Calculated properties

## adsorbate-free W(110) against model SiOCH (methylated a-SiO₂, 2.8 Si-bound CH₃ and 1.4 OH per square nanometre), initial uptake of bis(ethylcyclopentadienyl)ruthenium after the inhibitor aniline (100 Pa; a full layer wherever it stays), 10 Pa precursor partial pressure
transition-state theory on optB88-vdW//r2SCAN+rVV10 (no better than guessing on published processes) results
remark: r2SCAN+rVV10 missed its lab check on sticking probabilities; first steps on ideal surfaces, not a film's selectivity; one patch of a glass that a learned potential made; the limits are for a further step that takes 1 s or no time; the slab may have a lower form; this approach missed its lab check on selectivity; uptake on SiOCH is rough; uptake on W(110) may be too high
lower bound on the base-10 logarithm of the uptake rate on W(110) relative to SiOCH at 150 °C: 14.4
upper limit of log10 of the uptake rate on W(110) over that on SiOCH at 150 °C: 18.1